HSE run on Mg7PbS4Se2Te2 (I4mm, no. 107) (remark: doubtful: it includes the strain energy of another functional's geometry) finished: ΔH_mix relative to Pb4S2SeTe (P4mm) and Mg4S2SeTe (P4mm) = 52.29 meV/atom
GGA-PBEsol run on Tl3In3Ga2C6 (Pm, no. 6) finished: D(E) averaged from about 0.4 eV below to about 0.4 eV above EF = 0.156 states/eV per atom
HSE run on RbNiInCl6 (P312, no. 149), (11-20) surface, film 12.7 angstroms in thickness finished: calculated electronic band gap = 3.9 eV
HSE run on HfTaN (P4/nmm), (100) surface, 4.9 Å film (remark: doubtful: it includes the strain energy of another functional's geometry) finished: γ_surf = 2.7 J m-2
r²SCAN run on Ti2AlN (P63/mmc), Pt substituting for Al, 5.56% Pt finished: D(E) averaged from about 0.4 eV below to about 0.4 eV above EF = 0.436 states/eV per atom
LAK run on NiZnGa (P4_2/mmc, no. 131), Fe(Ni) defect, x_Fe = 25% finished: D(E) averaged from about 0.4 eV below to about 0.4 eV above EF = 0.383 states/eV per atom
PET-OMat-S (machine-learned potential) run on MgCuP (P4/nmm, no. 129) finished: K0 = 93 GPa
r²SCAN run on La6GeSe5 (C2/m, no. 12), S(Se) defect (site 3 of 3), sublattice concentration 1/15 finished: a = 7.514 Å, lattice constant b = 13.02 Å, unit cell dimension c = 7.510 Å, mean distance between the dopant and its 6 nearest neighbours = 3.022 Å, lattice volume change on a per-atom basis = -0.555 %